| Compound | Symmetry | Case | Method | Remark | Result |
|---|---|---|---|---|---|
| an intermediate of the gas-phase insertion MoOCl3 + SiF2 → MoO(SiClF2)Cl2 | - | doublet, with both the old and the new bonds | PBE0-D3(BJ)//ωB97X-D3(BJ) | not checked against measurements | enthalpy at 298 K relative to the separated reactants -122.2 kJ/mol |
| a-InGaZnO (In:Ga:Zn = 1:2:1) | - | O atom (neighbours Ga at 1.83 Å (which has 4 O), Ga at 1.85 Å (5 O), Zn at 1.97 Å (4 O), Ga at 2.31 Å (4 O); 3.03 Å from the defect) at an O vacancy (charge 0; the missing O was bonded to 1 In and 2 Ga; nearest metals Ga at 1.5 Å, Ga at 1.6 Å, In at 2.3 Å, Zn at 2.9 Å and Zn at 2.9 Å) | LAK ΔSCF on r2SCAN geometries | not checked against measurements; a learned potential made the glass | core-level O 1s binding-energy shift (relative to its element's mean in the defect-free film) -0.06 eV |
| a-InGaZnO (In:Ga:Zn = 1:1:4) | - | O atom (bonded to 1 Ga and 3 Zn; 3.98 Å from the defect) at interstitial H (charge +1; as a hydroxyl; nearest metals Zn at 2.4 Å, Ga at 2.4 Å, Zn at 2.6 Å, In at 2.7 Å and Ga at 3.3 Å) | r2SCAN | such values missed their lab check; a learned potential made the glass; includes a lasting rearrangement of the glass; the sign means little, as η is near 1 | quadrupole coupling C_Q of ¹⁷O 1.82 MHz; field-gradient asymmetry η 0.98 |
| 3C-carborundum | F4̄3m, #216 | antisite carbon on the silicon sublattice next to boron at the silicon position, 3C polytype, charge +1, Cs symmetry, local vibrational mode: the 3rd highest of 6, mostly of atoms other than the defect's C and B, in a phonon gap | r2SCAN | the structure may be metastable in r2SCAN | share of the mode's kinetic energy (on a nearby C) 0.30; share of the mode's kinetic energy (on a C 1.63 Å from the defect's C, the higher in share of 2 such) 0.22; share of the mode's kinetic energy (on a C 1.63 Å from the defect's C, the lower in share of 2 such) 0.13; share of the mode's kinetic energy (on a C 1.50 Å from the defect's C) 0.03 |